DFT results

## α-cristobalite SiO2(101) with a surface NH2 density of 4.9 nm⁻², etch step (*O)3Si(NH2) + HCl(g) → (*O)2SiCl(NH2) + *OH (HCl breaking the Si-O back bond), 1.63 nm² cell
HSE06-D3(BJ)//r2SCAN+rVV10 with a ωB97M-V cluster correction results
remark: r2SCAN+rVV10 missed its lab check on barriers; a higher saddle may lie on the way; a proton is already shared or passed in the adsorbed state; the surface is metastable, as it has a lower form
activation barrier (from the adsorbed state): 1.77 eV

## clean Ge(111)-(2×2) with adatoms, reaction PH2C(CH3)3(g) → PH2* + C(CH3)3* (dissociative adsorption; PH2 goes to the Ge rest atom and C(CH3)3 to the Ge adatom) at an adatom and the nearest rest atom (bare Ge and bare Ge), 1.66 nm² cell
rev-vdW-DF2//r2SCAN+rVV10 results
remark: r2SCAN+rVV10 missed its lab check on barriers
activation barrier (from the adsorbed state): 1.36 eV
transition-state energy (relative to the separated reactants): 0.75 eV
overall barrier (largest rise from any state to a later one): 1.36 eV